DFT results

Within r²SCAN, A15 Ti3Sb is found to have a density of states within about 0.4 eV of the Fermi level of 1.412 states/eV per atom.

Within r²SCAN, rhombohedral NiSi2 (R-3m, No. 166) (under -2% of biaxial strain in the (111) plane) is found to have a density of states within about 0.4 eV of the Fermi level of 0.271 states/eV per atom.

orthorhombic Si4C3Ge (Amm2, No. 38) was studied in RPBE, where its density of states within about 0.4 eV of the Fermi level equals 0.102 states/eV per atom.

Within AM05, Ga substituting for In in CaIn2 (P63/mmc) (under -2.4% of biaxial strain in the (0001) plane, 25% Ga) is found to have a density of states within about 0.4 eV of the Fermi level of 0.173 states/eV per atom.

Neutral N at an interstitial site (N_i) in C15 TaV2 (Fd-3m, No. 227) (24-atom cell) was studied in r²SCAN (remark: doubtful), where its density of states within about 0.4 eV of the Fermi level equals 0.675 states/eV per atom.

tetragonal ZrCuSiAs (P4/nmm, No. 129) was studied in GGA-PBE, where its density of states within about 0.4 eV of the Fermi level equals 0.200 states/eV per atom.

Within GGA-PBE, a substitutional Cd impurity (Cd_Zn) in hexagonal close-packed Zn (6.25% Cd) is found to have a density of states within about 0.4 eV of the Fermi level of 0.235 states/eV per atom.

Within r²SCAN, monoclinic CoNi3Si8 (C2/m, No. 12) is found to have a density of states within about 0.4 eV of the Fermi level of 0.180 states/eV per atom.

Within DFT-LDA, tetragonal WMoN (I41md, No. 109) is found to have a density of states within about 0.4 eV of the Fermi level of 0.601 states/eV per atom.

Within GGA-PBEsol, a neutral Ge vacancy (V_Ge) (site 1 of 2) in trigonal Si2CGe (P3m1, No. 156) (32-atom cell) is found to have a density of states within about 0.4 eV of the Fermi level of 0.173 states/eV per atom.

CsCl-type SrCd was studied in r²SCAN, where its density of states within about 0.4 eV of the Fermi level equals 0.699 states/eV per atom.

A neutral Ga vacancy (V_Ga) (next to 4 Sb) in trigonal Ga3AsSb2 (P3m1, No. 156) (24-atom cell) was studied in GGA-PBE (remark: doubtful), where its density of states within about 0.4 eV of the Fermi level equals 0.313 states/eV per atom.

A neutral Sn vacancy (V_Sn) in rhombohedral Si2GeSn (R3m, No. 160) (52-atom cell) was studied in GGA-PBE, where its density of states within about 0.4 eV of the Fermi level equals 0.172 states/eV per atom.

A Cu-on-Fe substitution (Cu_Fe) (site 3 of 3) in trigonal Fe5Co (P-3m1, No. 164) (under -0.8% of biaxial strain in the (0001) plane ({111} on the underlying cubic axes), 20% Cu) was studied in AM05, where its density of states within about 0.4 eV of the Fermi level equals 1.132 states/eV per atom, its spin polarisation near the Fermi level equals -27.14 %, its net spin moment of the cell equals 11.14 μB and its largest spin moment on one atom equals 2.368 μB.

Within DFT-LDA, hexagonal InAl3C3 (P-6m2, No. 187) is found to have a density of states within about 0.4 eV of the Fermi level of 0.256 states/eV per atom.

cubic MnFeCoSi (F-43m, No. 216) was studied in DFT-LDA (remark: doubtful), where its density of states within about 0.4 eV of the Fermi level equals 1.002 states/eV per atom.